When cyclo[C(C)CHCHCHCHCH] adsorbed on Mo(110) is calculated with rev-vdW-DF2, the shortest interfacial C–Mo bond, adsorbate C to surface Mo is 2.10 Å and the longest C-C bond length in the adsorbate is 1.47 Å.